DFT results

YRuSn<sub>3</sub> [I4mm], substitutional tantalum on the yttrium site (Ta<sub>Y</sub>), 1 in 5 by LAK (remark: doubtful: it includes the strain energy of another functional's geometry) -> substitution energy 4.2 eV
SrMg<sub>6</sub>Ge<sub>2</sub> [P4/mmm], substitutional silicon on the germanium site (Si<sub>Ge</sub>), 1 in 8 by hybrid DFT (HSE06) -> substitution energy 0.4 eV
Fr<sub>2</sub>MoAgBr<sub>6</sub> [Fm-3m], substitutional cesium on the francium site (Cs<sub>Fr</sub>), 1 in 8 by DFT (r2SCAN) -> substitution energy -0.1 eV
SrZrP<sub>2</sub>O<sub>8</sub> [P-1], substitutional sulfur on the oxygen site (S<sub>O</sub>) (site 7 of 8), 1 in 32 by r²SCAN+D3(BJ)-ATM (remark: doubtful: it includes the strain energy of another functional's geometry) -> substitution energy 3.7 eV
ZnAl2O4 spinel [Fd-3m], Pb substituting for Zn, 1 in 4 by SevenNet-l3i5 (machine-learned potential) -> substitution energy 3.6 eV
ScGa<sub>2</sub>AlN<sub>4</sub> [Cmmm], substitutional iron on the gallium site (Fe<sub>Ga</sub>), 1 in 8 by AM05 (remark: doubtful: it includes the strain energy of another functional's geometry) -> substitution energy 1.1 eV
Al [I4/mmm], substitutional cadmium impurity (Cd<sub>Al</sub>), 1 in 36 by SCAN (remark: doubtful: it includes the strain energy of another functional's geometry) -> substitution energy 0.5 eV
ZrNbW<sub>4</sub> [F-43m], substitutional scandium on the zirconium site (Sc<sub>Zr</sub>), 1 in 4 by DFT (r2SCAN) -> substitution energy 0.2 eV
WAl<sub>3</sub> [Pmm2], substitutional tantalum on the tungsten site (Ta<sub>W</sub>), 1 in 8 by hybrid DFT (HSE06) -> substitution energy -0.5 eV
GeSi7 [C2/m], Sb substituting for Ge, 1 in 6 by DFT-PBEsol (remark: doubtful: the cell isn't fully relaxed) -> substitution energy 1.0 eV
Cu<sub>2</sub>ZnSiS<sub>4</sub> [Pmn2<sub>1</sub>], substitutional lead on the zinc site (Pb<sub>Zn</sub>), 1 in 4 by PET-OMat-S (machine-learned potential) -> substitution energy 1.2 eV
YMnPt6 [P4/mmm], Ag substituting for Pt (next to 4 Mn and 8 Pt), 1 in 24 by DFT (r2SCAN) -> substitution energy 0.6 eV
beta-MoGe2 [I4/mmm], Pb substituting for Ge, 1 in 18 by DFT-PBEsol -> substitution energy 2.2 eV
Pt3In2 [P63/mmc], Be substituting for Pt, 1 in 24 by hybrid DFT (HSE06) (remark: doubtful) -> substitution energy 0.7 eV
Zr<sub>5</sub>Sn<sub>3</sub>P [P6<sub>3</sub>/mcm], substitutional bismuth on the phosphorus site (Bi<sub>P</sub>), 1 in 4 by DFT-PBEsol -> substitution energy 3.4 eV
cubic Laves phase TaCo<sub>2</sub>, substitutional titanium on the cobalt site (Ti<sub>Co</sub>), 1 in 16 by MACE-MPA-0 (machine-learned potential) -> substitution energy -0.2 eV
Li<sub>2</sub>Cu<sub>2</sub>TeO<sub>6</sub> [C2/m], substitutional cadmium on the lithium site (Cd<sub>Li</sub>), 1 in 8 by MACE-MPA-0 (machine-learned potential) -> substitution energy 1.8 eV
NbPtB [Cmcm], substitutional gallium on the boron site (Ga<sub>B</sub>), 1 in 10 by SG4 (remark: doubtful: it includes the strain energy of another functional's geometry) -> substitution energy 2.5 eV
cubic SrTiO<sub>3</sub> [Pm-3m], substitutional silicon on the titanium site (Si<sub>Ti</sub>), 1 in 8 by DFT (r2SCAN) -> substitution energy 2.1 eV
Fe<sub>11</sub>Si [C2/m], substitutional cobalt on the iron site (Co<sub>Fe</sub>) (site 1 of 5), 1 in 33 by SevenNet-l3i5 (machine-learned potential) -> substitution energy 0.0 eV
1T-NbSe2 [P-3m1], Y substituting for Nb, 1 in 9 by DFT (r2SCAN) (remark: doubtful: it includes the strain energy of another functional's geometry) -> substitution energy -1.7 eV
CdZn<sub>2</sub>STe<sub>2</sub> [Imm2], substitutional chlorine on the sulfur site (Cl<sub>S</sub>), 1 in 5 by DFT-PBEsol -> substitution energy 0.8 eV
Ta<sub>5</sub>VSn<sub>2</sub> [P-4m2], substitutional hafnium on the vanadium site (Hf<sub>V</sub>), 1 in 4 by r²SCAN+SOC -> substitution energy -0.2 eV
Cs5CuO2Te [P4/mmm], Hg substituting for Cu, 1 in 4 by MACE-MPA-0 (machine-learned potential) -> substitution energy 1.2 eV